Simulation summary

With r2SCAN, we obtain for MnCoNi14 (space group No. 38) a nearest neighbours (Co–Ni) of 2.44 Å, a nearest neighbours (Ni–Ni) of 2.45 Å and a nearest neighbours (Mn–Ni) of 2.47 Å.

With r2SCAN, we obtain for PbGaNbO5 (space group No. 15) a nearest neighbours (Ga–O) of 1.84 Å, a nearest neighbours (Nb–O) of 1.96 Å and a nearest neighbours (Pb–O) of 2.47 Å.

Calculations on Ir2CuZn3 (space group No. 65) with r2SCAN yield a nearest neighbours (Ir–Zn) of 2.52 Å and a nearest neighbours (Cu–Zn) of 2.58 Å.

With r2SCAN, we obtain for KNa9Tl3 (space group No. 12) a nearest neighbours (Na–Tl) of 3.25 Å, a nearest neighbours (Na–Na) of 3.38 Å and a nearest neighbours (K–Na) of 3.96 Å.

Calculations on copper uranate (space group No. 14) with r2SCAN+U yield a nearest neighbours (U–O) of 1.90 Å and a nearest neighbours (Cu–O) of 1.94 Å.

Calculations on Sc3In2Al (space group No. 123) with r2SCAN yield a nearest neighbours (Sc–Al) of 2.99 Å and a nearest neighbours (Sc–In) of 3.13 Å.

With r2SCAN, we obtain for Mg5Ga4Ge (space group No. 123) a nearest neighbours (Mg–Ge) of 2.92 Å and a nearest neighbours (Mg–Ga) of 2.93 Å.

Calculations on Y6Al2Sb (space group No. 71) with r2SCAN yield a nearest neighbours (Al–Al) of 2.60 Å, a nearest neighbours (Y–Al) of 2.98 Å and a nearest neighbours (Y–Sb) of 3.23 Å.

With r2SCAN, we obtain for BaIrZnAl2 (space group No. 123) a nearest neighbours (Ir–Al) of 2.39 Å, a nearest neighbours (Ir–Zn) of 2.49 Å and a nearest neighbours (Ba–Zn) of 3.38 Å.

With r2SCAN, we obtain for BaCa2Zn2Sn2 (space group No. 166) a nearest neighbours (Ca–Zn) of 2.91 Å, a nearest neighbours (Zn–Sn) of 2.96 Å and a nearest neighbours (Ba–Sn) of 3.67 Å.

With r2SCAN+U, we obtain for Li3NiAl2O6 (space group No. 2) a nearest neighbours (Al–O) of 1.88 Å, a nearest neighbours (Ni–O) of 1.89 Å and a nearest neighbours (Li–O) of 2.04 Å.

Calculations on NbNi2Pt2 (space group No. 15) with r2SCAN yield a nearest neighbours (Nb–Ni) of 2.57 Å and a nearest neighbours (Ni–Pt) of 2.59 Å.

With r2SCAN, we obtain for Y7CoSe5 (space group Cmc21) a nearest neighbours (Y–Se) of 2.80 Å and a nearest neighbours (Y–Co) of 2.88 Å.

With r2SCAN+rVV10, we obtain for K2CaMgBr6 (space group P21/c) a nearest neighbours (Mg–Br) of 2.66 Å, a nearest neighbours (Ca–Br) of 2.86 Å and a nearest neighbours (K–Br) of 3.25 Å.

Calculations on Rb3LaNp2Te6 (space group C2/m) with r2SCAN+rVV10 yield a nearest neighbours (Np–Te) of 3.18 Å, a nearest neighbours (La–Te) of 3.23 Å and a nearest neighbours (Rb–Te) of 3.61 Å.

With r2SCAN, we obtain for Ba3Pd3Ge (space group No. 63) a nearest neighbours (Pd–Ge) of 2.62 Å, a nearest neighbours (Pd–Pd) of 2.81 Å and a nearest neighbours (Ba–Pd) of 3.14 Å.

Calculations on C20H16FeN6O10 (space group No. 2) with r2SCAN+rVV10 yield a nearest neighbours (O–H) of 0.97 Å, a nearest neighbours (N–H) of 1.02 Å, a nearest neighbours (C–H) of 1.08 Å, a nearest neighbours (C–O) of 1.23 Å, a nearest neighbours (C–N) of 1.33 Å and a nearest neighbours (C–C) of 1.38 Å.

Calculations on SrRu2Ga2C (space group P4/mmm) with r2SCAN yield a nearest neighbours (Ru–C) of 2.05 Å, a nearest neighbours (Ru–Ga) of 2.58 Å and a nearest neighbours (Sr–C) of 2.88 Å.

Calculations on La6Ru3Ag (space group P21/m) with r2SCAN yield a nearest neighbours (La–Ru) of 2.68 Å and a nearest neighbours (La–Ag) of 3.29 Å.

With r2SCAN, we obtain for La7RuPt4 (space group No. 8) a nearest neighbours (La–Ru) of 2.71 Å and a nearest neighbours (La–Pt) of 2.93 Å.

With r2SCAN+rVV10, we obtain for Sr2YS3 (space group No. 70) a nearest neighbours (Y–S) of 2.80 Å and a nearest neighbours (Sr–S) of 2.91 Å.

Calculations on Pr2(C2O4)(HPO3)2·4H2O (space group No. 2) with r2SCAN yield a nearest neighbours (H–O) of 0.97 Å, a nearest neighbours (C–O) of 1.25 Å, a nearest neighbours (H–P) of 1.40 Å, a nearest neighbours (P–O) of 1.52 Å and a nearest neighbours (Pr–O) of 2.42 Å.

With r2SCAN+rVV10, we obtain for Rb3Na3CdBr8 (space group No. 166) a nearest neighbours (Cd–Br) of 2.82 Å, a nearest neighbours (Na–Br) of 2.97 Å and a nearest neighbours (Rb–Br) of 3.36 Å.

Calculations on ScMg2Sb (space group No. 123) with r2SCAN yield a nearest neighbours (Mg–Mg) of 3.09 Å and a nearest neighbours (Sc–Sb) of 3.09 Å.